First-principles data

compound & symmetry & case & functional & remark & energy relative to the P-3m1 ordering with 33% unlike pairs [meV/atom] \\
\hline
BaSn2Te3 & P-3m1 & P3m1 order with 33% unlike pairs & WC & doubtful: it includes the strain energy of another functional's geometry & -1.934 \\